Computed values

Q: What does PBEsol with the coupling to phonons give for Nb5MoB12 (space group P6/mmm)?
A: The electronic heat capacity coefficient γel is 32.75 mJ/(mol K²).

Task: estimate the the Boltzmann equation for a metal (on r²SCAN's electron-phonon coupling, with PBEsol's spin-orbit correction) result for LiMg3PtAg3 (space group R-3m) (spin-orbit: if heavy).
Answer: resistivity due to phonon scattering at 300 K, calculated with the r2SCAN functional and any correction for spin-orbit interaction 10.86 μΩ·cm, phonon-limited resistivity at 300 K along the most conductive direction (r2SCAN, with any spin-orbit correction) 10.50 μΩ·cm, resistivity along the most resistive direction divided by that along the least resistive (r²SCAN, any spin-orbit correction included) 1.11, electron MFP at 300 K (r²SCAN, incl. SOC correction if any) 10.7 nm, Drude relaxation time at 300 K 9.9 fs and r2SCAN square-wire resistivity ρ (w = 8 nm, T = 300 K, any SOC correction included) 23.4 μΩ·cm

Q: What does r²SCAN+rVV10 give for ordered Hg0.75Zn0.25Au2O4 (space group P-4)?
A: The V/N is 12.7 Å³ per atom.

Q: What does Meep, on r²SCAN give for 4H-InN?
A: The wire-grid extinction ratio (ER) at λ = 193 nm is 40.7 dB and the WGP transmittance at 193 nm is 29 %.